First-principles data

Calculations on the recoil ejection of Hf from the surface of hydroxylated monoclinic HfO2(001), with 7.6 bridging OH per nm², then modified (OH replaced by F: 0.9 per nm²) (kick along the outward normal to the Hf atom, which has 5 Hf-O and 1 Hf-F bonds to the surface and lies 1.75 Å below the highest atom, 1.06 nm² cell at 0 K, one trajectory after a recoil of 17.22 eV, the departing fragment being the kicked atoms with any ligands that hung on them, less any that have broken away) with r²SCAN molecular dynamics (remark: may be off, as the trajectory didn't conserve energy well) yield a maximum backward pull on the departing fragment of 7.14 eV/Å and a fragment rise at F_max of 0.56 Å.
With HISS, we obtain for the Si-site vacancy in the interface region of SiO2 on a 4H-SiC(1-100) substrate (in 4H-SiC, 2.1 Å from interface 2, site coordinated by 4 C) (remark: one site in one model; the same calculation in HSE06 missed its lab check) a defect level (-2/-3) above E_V of 4H-SiC of 3.65 eV.
Calculations on an O atom (bonded to 3 In and 1 Zn; 3.08 Å from the defect) at an O vacancy holding one H (charge -1; as H on metal; the missing O was bonded to 3 In; nearest metals In at 1.8 Å, In at 2.1 Å, In at 2.7 Å, In at 3.5 Å and In at 3.6 Å) in amorphous In-Zn-O with In:Zn = 2:1 with HSE06 on r²SCAN geometries (remark: such values missed their lab check; a learned potential made the glass; it may ionize in a larger cell; metals trap two of the electrons, and in HSE06 such forms are almost never as stable as charge +1) yield a C_Q(¹⁷O) of -2.15 MHz.
Calculations on C interstitial migration in orthorhombic titanium disilicide [Cmcm, #63] (along [010], the slowest diffusion direction) with PBEsol + harmonic transition-state theory on rescaled r²SCAN geometries and vibrations (remark: not checked against measurements; most of the impurity would be trapped at vacancies, so a measured diffusivity would be lower) yield a log10 of the diffusion coefficient in m²/s at 100 °C of -30.7, a log10 of the diffusion coefficient in m²/s at 400 °C of -19.5, a log10 of the diffusion coefficient in m²/s at 800 °C of -14.4, a diffusion E_a (local Arrhenius slope, 400 °C) of 1.85 eV and a log₁₀ of the diffusivity prefactor in m²/s at 400 °C of -5.6.
With r²SCAN on r²SCAN+rVV10 geometries, we obtain for a Si atom (in Cl3Si; bonded to 3 Cl, and to In of the surface) of the adsorbed product of the step Si2Cl6 → SiCl3* + SiCl3* (SiCl3 = trichlorosilyl) on clean InP(110) slab (coverage 0.68 × 10¹⁴ cm⁻²) (remark: the product may have lower forms) an initial-state Bader charge of Si (no core hole) of 1.89 e, a Q_Bader of Si (final state, incl. core-hole charge) of 1.43 e and a gain in QTAIM electron population of the adsorbate due to the core hole (exaggerates the charge transfer) of 0.46.
Calculations on the etch step (*Ge)(*GeH)2GeBr + Br2(g) → (*GeH)2GeBr2 + *GeBr (Br2 breaking the Ge-Ge back bond) on Ge(110), with one H on each top Ge atom (1.36 nm² cell) with RPBE//r²SCAN+rVV10 (remark: not checked against measurements) yield a reactant adsorption energy before reaction (negative means binding) of -0.03 eV and a ΔE_rxn (separated reactants → product) of -0.68 eV.
Calculations on an O atom (neighbours Ga at 1.81 Å (which has 4 O), In at 2.07 Å (6 O), In at 2.14 Å (6 O)) in amorphous In-Ga-Zn-O (In:Ga:Zn = 3:1:2) (melt-quench model no. 6, without defects, 1 eV smearing, energy calibration from the experimental ZnO peak position) with LAK with a full core hole on r²SCAN geometries (remark: such values missed their lab check; a learned potential made the glass) yield an O K-edge onset energy (σ = 0.25 Mb) of 532.04 eV, a center of mass of the O K-edge XAS spectrum between 528 and 548 eV of 538.65 eV, an O K-edge XANES peak energy (peak 1 of 3) of 534.0 eV, an O K-edge absorption peak energy (2nd of 3 peaks) of 535.7 eV and an energy position of peak 3 of 3 in the O K-edge absorption spectrum of 540.0 eV.
With HSE06+D3(BJ), we obtain for V_O near the interface of amorphous SiO2 deposited on monolayer MoS2 (layer: amorphous SiO2, distance from interface 1: 6.1 Å, bonded atoms: 2 Si) (remark: one site in one model; a metastable level; this method missed its lab check) an offset ΔQ of the potential energy minima in the configuration coordinate diagram, +2/+1 of 5.7 amu^½ Å.
Calculations on the ligand transfer F* + TiBr4 → Br* + TiFBr3, which hands Br to a top Li atom (originally bonded to 5 F) on LiF(100) (1.18 nm² cell) with r²SCAN+rVV10 (remark: the saddle covers only part of the step) yield a zero-point energy (ZPE) contribution to the barrier height, relative to the path's starting point of -0.02 eV and a ZPE(TS) − ZPE(separated reactants) of -0.01 eV.
With ωB97X-D3(BJ), we obtain for the gas-phase silylation Pt(MeCp)(CH3)3 + SiHCl3 → Pt(SiCl3)(MeCp)(CH3)2 + CH4 an entropy of activation at 298 K with respect to the free reactants (singlet channel, 1 bar standard state) of -187.5 J/(mol K) and a ZPE(TS) − ΣZPE(isolated reactants) for the singlet path of -0.4 kJ/mol.
Calculations on the reactant complex of the gas-phase protolysis Mo(OH)2Cl3 + H2O → Mo(OH)3Cl2 + HCl (doublet) with PW6B95-D3(BJ)//ωB97X-D3(BJ) (remark: not checked against measurements) yield a H(298 K) − ΣH(free reactants, 298 K) of -57.2 kJ/mol.
Calculations on Si–H bond breaking in the silicon cluster model Si(SiH3)F2–H by the F⁻ anion and NH4⁺ cation in aqueous solution (associative reaction path, 1 M etchant as a preformed complex, 3 added explicit waters) with r²SCAN-D4/SMD//B3LYP-D4 (remark: this method missed its lab check; the change with temperature is unreliable) yield a lg(k/s⁻¹) per bond from Eyring theory at 80 °C and c(preassociated etchant) = 1 mol/L of 2.3.